Calculated properties

compound, symmetry, case, method, result
Sr2SnS3, Immm, electrons, HSE06 + spin-orbit coupling, thermopower at 300 K for a doping level of 1e+18 cm⁻³ -521 μV K⁻¹; thermopower at 300 K for a doping level of 1e+19 cm⁻³ -326 μV K⁻¹; thermopower at 300 K for a doping level of 1e+20 cm⁻³ -147 μV K⁻¹; thermopower at 300 K for a doping level of 1e+21 cm⁻³ -44 μV K⁻¹
VO2F (vanadium dioxyfluoride), Cc, -, r2SCAN meta-GGA, high-frequency dielectric constant 4.88; vibrational part of the static dielectric constant 24.0; RI 2.21; double refraction 0.533; reflectance R (hν < E_g) 0.142; α_e 6.56 Å³ per formula unit